Calculated properties

SrCuO2 (Cmcm) by LDA -> density of states within about 0.4 eV of the Fermi energy 0.178 states/eV per atom
Mg1 Rh2 Zn1 (#123) by optPBE-vdW -> density of states within about 0.4 eV of the Fermi energy 0.818 states/eV per atom
B3 Mo1 (#166) by r²SCAN -> density of states within about 0.4 eV of the Fermi energy 0.112 states/eV per atom
Ag9 In2 Zn1 (#123), Sn-on-In substitution ($\mathrm{Sn_{In}}$), 1/4 substitution by r2SCAN+rVV10 -> density of states within about 0.4 eV of the Fermi energy 0.263 states/eV per atom
Zr3CoPtNiAl3 (P3), neutral Zr-on-Al antisite, 27-atom cell by HSE06 -> density of states within about 0.4 eV of the Fermi energy 0.348 states/eV per atom
HfRh4NiZn2 (P4/mmm), neutral Zn vacancy (site 2 of 2), 32-atom cell by r²SCAN -> density of states within about 0.4 eV of the Fermi energy 0.539 states/eV per atom, degree of spin polarisation around E$_{F}$ -15.71 %, total magnetic moment per cell 8.425 Bohr magnetons, max. atomic spin moment m$_{s}$ 1.143 Bohr magnetons
BaLaTe2 (P63/mmc), neutral Te vacancy, 32-atom cell by PBEsol -> density of states within about 0.4 eV of the Fermi energy 0.599 states/eV per atom
Cu1 Pt14 Ta1 (#123), Al-on-Pt substitution ($\mathrm{Al_{Pt}}$) (site 5 of 5), 3.57% Al substitution by HSE12 -> density of states within about 0.4 eV of the Fermi energy 0.555 states/eV per atom
Ge2 Te3, Al-on-Ge substitution ($\mathrm{Al_{Ge}}$) (4-fold site) in a sheet, 6.25% Al substitution by HSE06 -> density of states within about 0.4 eV of the Fermi energy 0.353 states/eV per atom
L21 TiCo$_{2}$Al, Ta-on-Co substitution ($\mathrm{Ta_{Co}}$), 25% Ta substitution by r²SCAN -> density of states within about 0.4 eV of the Fermi energy 0.716 states/eV per atom, degree of spin polarisation around E$_{F}$ 5.10 %, total magnetic moment per cell 2.521 Bohr magnetons, max. atomic spin moment m$_{s}$ 1.403 Bohr magnetons
Pt2 S2 Se1 Te1 (#8), neutral Se monovacancy ($\mathrm{V_{Se}}$) (site 1 of 2), supercell of 36 atoms by HSEsol -> density of states within about 0.4 eV of the Fermi energy 0.145 states/eV per atom
Bi1 La4 Te7 (#115), neutral La monovacancy ($\mathrm{V_{La}}$) (next to 9 Te), supercell of 24 atoms by HISS -> density of states within about 0.4 eV of the Fermi energy 0.312 states/eV per atom
Co2 Ge2 Sc1 Zn1 (#164), Al-on-Co substitution ($\mathrm{Al_{Co}}$), 1/12 substitution by HSE06 -> density of states within about 0.4 eV of the Fermi energy 0.435 states/eV per atom
Cr1 V3 Zr2 (#166), Nb-on-vanadium substitution ($\mathrm{Nb_{V}}$), 1/12 substitution by PBEsol -> density of states within about 0.4 eV of the Fermi energy 1.442 states/eV per atom
Ga6 Rh4 Y1 (#187), Au-on-Rh substitution ($\mathrm{Au_{Rh}}$) (10-fold site), 1/12 substitution by HSE06 -> density of states within about 0.4 eV of the Fermi energy 0.303 states/eV per atom
PtPdSi (Cm), neutral Pt vacancy (4-fold site), 27-atom cell by r²SCAN -> density of states within about 0.4 eV of the Fermi energy 0.201 states/eV per atom
Ni1 Zn3 Zr1 (#2), Al-on-Zn substitution ($\mathrm{Al_{Zn}}$) (6-fold site), 1/18 substitution by PBEsol -> density of states within about 0.4 eV of the Fermi energy 0.533 states/eV per atom
Ge6 Ni6 Zr1 (#162), neutral Zr on the Ge site ($\mathrm{Zr_{Ge}}$) (site 1 of 3), supercell of 39 atoms by HSE06 -> density of states within about 0.4 eV of the Fermi energy 0.419 states/eV per atom
Fe1 Mn2 S4 (#8), neutral S monovacancy ($\mathrm{V_{S}}$) (site 2 of 3), supercell of 28 atoms by PBEsol -> density of states within about 0.4 eV of the Fermi energy 0.722 states/eV per atom, degree of spin polarisation around E$_{F}$ -2.65 %, total magnetic moment per cell 0.914 Bohr magnetons, max. atomic spin moment m$_{s}$ 3.892 Bohr magnetons
hexagonal Nb$_{5}$Si$_{3}$, Ge-on-Si substitution ($\mathrm{Ge_{Si}}$), 1/12 substitution by r²SCAN (remark: doubtful: the cells may differ in a second way, such as a distortion that only some of them made, so their differences needn't come from the stated change) -> density of states within about 0.4 eV of the Fermi energy 0.582 states/eV per atom
La4 S1 Se1 Te2 (#10), neutral La monovacancy ($\mathrm{V_{La}}$) (next to 1 S, 2 Se and 3 Te), supercell of 32 atoms by HISS -> density of states within about 0.4 eV of the Fermi energy 0.352 states/eV per atom
GdNi4Si (Cmmm) by PBEsol+SOC -> density of states within about 0.4 eV of the Fermi energy 0.623 states/eV per atom, max. atomic spin moment m$_{s}$ 6.753 Bohr magnetons, maximum absolute site-resolved orbital moment m$_{orb}$ 0.039 Bohr magnetons
Co1 Ru8 (#12) by v2-sregTM -> density of states within about 0.4 eV of the Fermi energy 1.134 states/eV per atom
Ti$_{2}$AlC MAX phase (#194) by optB86b-vdW -> density of states within about 0.4 eV of the Fermi energy 0.408 states/eV per atom